Simulation summary

| formula | space group | system | lab value | method | remark | result |
|---|---|---|---|---|---|---|
| alpha-cristobalite SiO2 (101) surface carrying 4.9 × 10¹⁴ single silanols/cm² | - | band of the symmetric N-C stretch of CH3 bonded to N (one mode per cell) at the reacting site after the step O-H* + SiMe2(NMe2)2 → O-SiMe2(NMe2)* + HNMe2, cell covering 1.6 square nanometres | - | rev-vdW-DF2 | not checked against measurements; the product may have lower forms | I_IR per cell (E ⊥ surface) 27 km/mol |
| one H2 molecule on suspended, defect-free monolayer WSe2 in the 1H phase | - | physisorbed | - | r2SCAN+rVV10 | - | calculated HOMO–LUMO gap at the Γ point in a periodic sheet of 81 atoms 1.68 eV |
| OH(ads) on Ni2Al3(10-11) with Al termination | - | - | - | RPBE//rev-vdW-DF2 | the same calculation in rev-vdW-DF2 missed its lab check | ΔE_f [H2O(g)/H2(g) reference] -1.53 eV |
| wurtzite gallium(III) nitride | - | B(Ga)-B(Ga), charge +1, C1 symmetry, local vibrational mode: the 11th highest of 13 found about its light atoms, in a phonon gap | - | r²SCAN | its lab check passed, but had no case like this; further local modes may be missing | harmonic frequency shift Δω of the defect with a ¹⁰B–¹⁰B pair relative to ¹¹B–¹¹B 4.9 cm⁻¹ |
| reaction CH3OH* → CH3* + OH* on Ru(0001) precovered with 2.9 tmm per nm² | - | 1.02 nm² cell, tmm: trimethylenemethane | - | harmonic transition-state theory on optB88-vdW//rev-vdW-DF2 | the same calculation in rev-vdW-DF2 missed its lab check on clean surfaces' barriers; a lower path, on which other bonds change too, may exist; only an estimate, as no saddle converged | log10 k_fwd (s⁻¹) at 200 °C -8.3; log10 k_fwd (s⁻¹) at 300 °C -5.0; log10 k_fwd (s⁻¹) at 400 °C -2.6; log₁₀(k_−1/s⁻¹), reverse step, per site with θ = 1 for each reacting adsorbate, T = 300 °C -6.9; log10 γ (reaction probability per gas-phase collision with the surface, no blocking by the layer, 300 °C) -17.2 |
| clean (-111)-oriented monoclinic HfO2 surface | - | surface Hf atom (bonded to 6 O, and to O of the adsorbate; 1.4 Å below the adsorbate-free surface's top heavy atom) beside adsorbed atomic O, θ = 0.76 nm⁻² | - | PBEsol ΔSCF on r2SCAN+rVV10 geometries | its lab check passed, but had no case like this; less sure for a transition metal in a compound | ΔBE(Hf 4f7/2) vs. the substrate peak 0.27 eV |
| In-Zn-O in the amorphous phase (In:Zn at. ratio 1:5) | - | Zn atom (bonded to 4 O at 1.91 to 2.05 Å) (the higher in coupling of 2 such), pristine, quenched model 4 | - | LAK on r2SCAN geometries | such values missed their lab check; a learned potential made the glass | ⁶⁷Zn quadrupolar coupling constant C_Q 23.6 MHz |
| bare Pd(111) | - | Cl atom (bonded to 3 Pd of the surface; one of 2 alike) of reacted Si2Cl6 (split into Cl3Si (on Pd), 2 × Cl (on Pd) and ClSi (on Pd)), coverage 0.95 per nm² | - | r2SCAN+rVV10 | other products may be lower | closest Cl–Pd contact distance to the surface 2.42 Å; distance from Cl to the farthest surface Pd atom bonded to it 2.53 Å; vertical distance above the highest heavy atom of the adsorbate-free surface 1.9 Å |
| O3 adsorbed on Ir(111) with a precoverage of 2.9 CH2CHCH2 nm⁻² | - | 1.03 nm² of surface per periodic cell | - | r2SCAN+rVV10//rev-vdW-DF2 | the same calculation in rev-vdW-DF2 missed its lab check on clean surfaces; an adsorbed state may be short-lived; it may split as it lands | chemisorption or physisorption energy (negative if bound) -3.44 eV |
| a-In-Si-Zn-O (In:Si:Zn = 3:1:2) containing an H_i defect | - | q = -1, H–In = 1.69 Å, nearest O at 2.51 Å from H | - | r²SCAN | a learned potential made the glass; this method's wavenumbers just missed their lab check | highest-frequency H vibrational mode (harmonic) 1891 cm⁻¹; Bader charge on H -0.29 e |
| the aqueous oxidation of the Si-Si bond of SiH2-SiH2 in the ring SiH2(SiH2)4 (a cluster model of amorphous silicon) by H2O2 | - | 3 further explicit waters, etchant at 1 mol/L, multistep oxidation | - | ωB97M-V/C-PCM//B3LYP-D4 | this method missed its lab check; the change with temperature is unreliable | log₁₀(k_TST/s⁻¹) per bond (80 °C, [etchant] = 1 M) -9.4 |
| bare cubic TaN(100), distorted | - | etch step O2(g) → 2 O (each on 1 Ta) (O2 breaking its O-O bond), simulation cell with a 1.54 nm² cross-section parallel to the surface | - | r2SCAN+rVV10 | not checked against measurements; the ideal slab's distortion is peculiar to this cell | reactant adsorption energy before reaction (negative means binding) -4.08 eV; energy of the product relative to the separated reactants -8.49 eV |
| zincblende Si0.5Ge0.5 | - | Sn(Ge)-V(Si), an ordered alloy, charge +1, spin 1/2, about Cs symmetry, nucleus: Si with 4 Ge at 2.39 to 2.40 Å, 2.4 Å from the atom with the most spin, mean of 2 alike | - | HSE | sensitive to the k-mesh; the isotropic part lacks core polarization | ²⁹Si A-tensor principal component of least magnitude -0.31 MHz; ²⁹Si hyperfine parameter A_2 (principal values ordered by magnitude) -1.83 MHz; silicon-29 hyperfine interaction along the principal axis of strongest coupling -13.9 MHz |
| Ga-Zn-O in the amorphous phase (Ga:Zn at. ratio 1:1) | - | O atom (bonded to 1 Ga and 3 Zn; 3.05 Å from the defect) at an O vacancy (charge 0; the missing O was bonded to 3 Ga; nearest metals Ga at 1.6 Å, Ga at 1.7 Å, Ga at 2.4 Å, Zn at 3.0 Å and Zn at 3.4 Å) | - | r²SCAN | such values missed their lab check; a learned potential made the glass | ¹⁷O quadrupolar coupling constant C_Q 3.39 MHz; quadrupolar asymmetry parameter η_Q 0.41 |
| glassy Si2N2O | - | reaction Si-N + CH3OH → Si-OCH3 + H-N of one molecule with one Si-N bond, one 1.73 Å Si-N bond singled out for a low TS, attacked Si center bearing 1 O and 3 N, outgoing N attached to 3 Si with its other bonds 93° and 156° from the one that breaks | - | rev-vdW-DF2 on r2SCAN+rVV10 geometries | barely checked against measurements; a learned potential made the glass; other bonds change too; probably about 0.2 eV too low, to judge by coupled cluster on molecules; includes the molecule's move from another atom, where it may react more easily; the attacked bond doesn't fully break; a higher saddle may lie on the way | energy barrier relative to the most stable pre-reaction complex at the bond 1.06 eV |
| W | Im-3m | (312) surface, unreconstructed, vicinal to (211) | W (Im-3m): work function 4.5 eV (approximate) | GGA-PBEsol | not checked against measurements | E_vac − E_F 4.52 eV |
| 4H-carborundum | P6_3mc, #186 | defect pair of a S dopant on a C site and a vanadium dopant on a Si site, 4H polytype, charge +1, spin 1, on the quasi-cubic site of C and the quasi-cubic site of Si, about C3v symmetry, nucleus: C with 4 Si at 1.93 to 1.95 Å and 1 V at 2.48 Å, 2.48 Å from the atom with the most spin | - | PBEsol on HSE06 geometries | - | A_iso(¹³C) -3.05 MHz; dipolar part of the ¹³C hyperfine interaction, (A∥ − A_iso)/2 0.08 MHz; Voronoi spin population of the atom 0.022 electrons |
| rhombohedral perovskite lanthanum aluminum oxide | - | point defect W(i) | - | r²SCAN | the guest may have taken a host atom's site | Q_Bader(W), q = +6 3.13 e; Q_Bader(W), q = +5 2.81 e |
| the reaction CH2N* → HCN* + H* on Al-terminated NiAl(100) | - | - | - | RPBE//rev-vdW-DF2 | the barrier may be too low, as DFT didn't follow the whole path | E_a from the adsorbed reactant 0.72 eV |
| platinum monosilicide | Pnma, #62 | structure type MnP, b < a < c, shear plane (010), shear direction [100], all other σ_ij = 0 | - | RPBE | in r2SCAN the structure is unstable, or nearly so, even before it's strained | shear force per unit deformed area at 1.4% shear strain 0.65 GPa; shear force per unit deformed area at 3.5% shear strain 1.55 GPa; shear force per unit deformed area at 7% shear strain 2.77 GPa; shear force per unit deformed area at 10.5% shear strain 3.59 GPa; shear force per unit deformed area at 14% shear strain 4.11 GPa; shear force per unit deformed area at 17.5% shear strain 4.52 GPa |
| rearranged form of bare β-Si3N4(0001), after adsorbing 12.0 H per nm² | - | reaction 1/2 H2(g) → H(surface), 1.50 nm² cell | - | r2SCAN+rVV10 | not checked against measurements; a rebuilt layer, which a real surface needn't reach; its edge-sharing tetrahedra may be unusually reactive | average reaction energy from zero to this coverage -1.30 eV; mean energy of reaction for raising the coverage from 9.3 per nm² to this value -1.32 eV |
| In-Ga-O in the amorphous phase (In:Ga at. ratio 2:1) | - | In atom (neighbours O at 2.04, 2.05, 2.10, 2.16 and 2.35 Å; nearest metal In at 3.07 Å; 2.32 Å from the defect) at interstitial H (charge +1; as a hydroxyl; nearest metals In at 2.3 Å, Ga at 2.4 Å, Ga at 2.7 Å, In at 3.0 Å and In at 3.2 Å) | - | r2SCAN ΔSCF | not checked against measurements; a learned potential made the glass; without the cell's charged background, about 0.2 eV higher per unit of positive charge | In 3d XPS binding energy shift vs. the mean over In atoms in the defect-free film -0.03 eV |
| (01-12) InF3 surface | - | reaction In(SCH3)2* + F* → In vacancy + InF(SCH3)2(g) at a top In atom (originally bonded to 6 F), simulation cell with a 1.17 nm² cross-section parallel to the surface | - | r2SCAN+rVV10 | not checked against measurements | energy change on desorption of the etch product 4.45 eV |
| the transition state for diffusion of N into the Pt(111) surface | - | the most weakly bound atom of an adsorbed layer of 10.6 N atoms/nm² (5 per cell), with the others left on the surface, between its most stable site on the surface and that up to 2.15 Å deep | - | rev-vdW-DF2 | - | Δr_max of the host atoms (due to all N in the cell) 1.36 Å; energy cost of the host-lattice distortion caused by all N atoms in the cell together 3.20 eV |